| compound | system | method | remark | most stable defect charge state with the Fermi energy at the amorphous InGaZn4O7 valence-band edge [e] | thermodynamically stable charge state for EF at the a-InGaZn4O7 CBM [e] |
|---|---|---|---|---|---|
| O interstitial near the amorphous Al2O3/amorphous InGaZn4O7 interface | inside the amorphous InGaZn4O7 film, 5.7 Å off interface 1, +1 state bonded to 1 gallium and 2 zinc, -2 state bonded to 3 gallium | DFT-HSE06 | one site in one model; shallow levels aren't counted; includes a wider rearrangement of the stack; the defect moves or rebonds away from this site; its depth differs with its charge | 1 | -2 |